InGaZnO4 (amorphous, quench rate = 270 K/ps), Zn atom (bonded to 5 O; 3.49 Å from the defect) at interstitial H (charge -1; as a hydroxyl; nearest metals Ga at 2.4 Å, In at 2.5 Å, Zn at 2.5 Å, In at 2.8 Å and In at 2.8 Å); LAK on r²SCAN geometries (remark: such values missed their lab check; a learned potential made the glass; metals trap two of the electrons, and in HSE06 such forms are almost never as stable as charge +1; includes a lasting rearrangement of the glass; the sign means little, as η is near 1); quadrupole coupling C_Q of ⁶⁷Zn: 12.8 MHz
interstitial hydrogen near the interface between amorphous HfO2 and monolayer WSe2, 6.7 Å into the amorphous HfO2 from interface 2, bonded to 1 O at charge +1, bonded to 2 Hf at charge -1; HSE06+D3(BJ) (remark: one site in one model; this method missed its lab check); transition level above valence band of monolayer WSe2 (+1/-1): 1.42 eV; transition level below conduction band of monolayer WSe2 (+1/-1): 0.33 eV; transition level above valence band of amorphous HfO2 (+1/-1): 3.73 eV; transition level below conduction band of amorphous HfO2 (+1/-1): 1.82 eV
amorphous SiO2 with 4.1 OH groups/nm², O atom (in C7H9O2Si; bonded to C and Si) of the adsorbed product of the step O-SiPh(OMe)2* + H2O → O-SiPh(OH)(OMe)* + MeOH (earlier: SiPh(OMe)3 binds at O-H and loses OMe as MeOH), coverage 0.69 per nm²; HSE06 ΔSCF on r²SCAN+rVV10 geometries (remark: not checked against measurements; one small patch, and a learned potential made the glass; the surface is metastable, as it has a lower form; the product may have lower forms); core-level O 1s binding-energy shift (relative to O bonded to C and Si in gaseous SiPh(OMe)3): 0.42 eV
one Mo atom on defect-free freestanding single-layer GaSe; HSE06+rVV10 on r²SCAN+rVV10 geometries (remark: the same calculation in r2SCAN+rVV10 missed its lab check); binding energy (at its deepest site, against the free atom, positive if bound): 3.00 eV
Sc-doped polar orthorhombic HfO2 (Pca2₁) with Sc on 18.8% of cation sites and charge-compensating vacancies on 4.69% of O sites, stress-free, one quasi-random Hf26Sc6O61 cell, single domain, axis 1 the long one and 3 along the polarization as counted from fluorite; DFT (LDA) (remark: not checked against measurements; the polar phase is strongly distorted; a more distorted form of the stress-free polar phase is lower); piezoelectric constant e31: 5.62 C/m²; piezoelectric constant e32: 0.42 C/m²; piezoelectric constant e15: 0.27 C/m²; piezoelectric constant e24: 1.16 C/m²
electron ionization of gaseous TiCl2(OH) with neutral loss of TiCl2 to leave OH⁺ and 2 free electrons; PBE0-D3(BJ)//ωB97X-D3(BJ) (remark: not checked against measurements); thermochemical threshold energy at 0 K: 17.80 eV
pristine (010) facet of Pnma NiSi (smallest lattice constant b), surface Ni atom (bonded to 5 Si, and to Mg of the adsorbate; 0.1 Å below the adsorbate-free surface's top heavy atom) beside intact adsorbed MgCp2, coverage 0.89 per nm²; r²SCAN on r²SCAN+rVV10 geometries (remark: the thin slab distorts; the surface is metastable, as it has a lower form; partly dissociated, with a bond stretched by over 18%; at best metastable, as a reacted form is lower); Bader charge of Ni (ground state): -0.58 e; Bader charge of Ni (with the core hole, counting its charge): -0.20 e
wurtzite AlN in P6_3mc, Au substituting for Al, in its lowest form at each charge; DFT-HSE06 (remark: not checked against measurements); transition level above the valence band top at a hydrostatic volume change of -1.5% (0/-1): 2.011 eV; transition level above the valence band top at a hydrostatic volume change of +1.5% (0/-1): 1.970 eV; transition level above the valence band top at +2% biaxial strain in the (001) plane (0/-1): 1.720 eV; transition level above the valence band top at -1% strain under uniaxial stress along [100] in the most favourable orientation (0/-1): 2.071 eV; transition level above the valence band top at +1% strain under uniaxial stress along [100] in the most favourable orientation (0/-1): 1.985 eV